DFT results

Crystal	System	Theory	Nearest-neighbour distance dNN of Ag (neighbour: O), charge -1 [Å]	off-center distance of the Ag dopant, charge state -1 [Å]	Nearest-neighbour distance dNN of Ag (neighbour: O), charge -2 [Å]	off-center distance of the Ag dopant, charge state -2 [Å]	Nearest-neighbour distance dNN of Ag (neighbour: O), charge -3 [Å]	off-center distance of the Ag dopant, charge state -3 [Å]
zircon-type ZrSiO₄	Si-site Ag	DD-RSH-CAM	1.85	0.59	1.92	0.62	1.99	0.83